Calculated properties

Crystal	Symmetry	System	Theory	Remark	Result
Ga₄CuCo₂Ir	No. 166	-	MACE-MPA-0 (machine-learned potential)	-	elastic constant C44 26.93 GPa; Poisson's ratio (Hill average) 0.411; longitudinal speed of sound in a polycrystal 4.456 km/s; transverse speed of sound in a polycrystal 1.728 km/s; elastic Debye temperature 248.2 K
CoI2	-	sheet, on the lattice of CdI2	MS2	-	largest spin moment on one atom 2.461 μB
Zn₂HgBe₂Se₅	No. 160	+1.5% uniaxial strain along [11-20], other dimensions held	HSE06	-	calculated smallest direct gap 1.533 eV
TlMoOF₂	No. 74	C2/m order	RPA@r2SCAN	doubtful: it includes the strain energy of another functional's geometry	energy relative to the P4/mmm order -28.77 meV/atom